First-principles data

1. antifluorite Na$_{2}$S, Na vacancy (VNa): r2SCAN with HSE06 band edges (remark: further charges may be stable) zero-phonon line for electron capture in charge state 0 2.23 eV, lattice relaxation energy for electron capture by the 0 charge state 0.63 eV, mean energy of the phonons coupled to electron capture by a center of charge 0 27 meV, lower bound to the Huang-Rhys S factor for electron capture at a centre in charge state 0 23.5, classical energy barrier to non-radiative electron capture by the defect in charge state 0 1.00 eV, emission peak energy for radiative electron capture in charge state 0 1.59 eV
2. Zr2CuZn3 (space group Pmm2), (001) surface, ending in half a plane of Zn over Zn, Zr and Cu: DFT-r2SCAN work function Φ 4.13 eV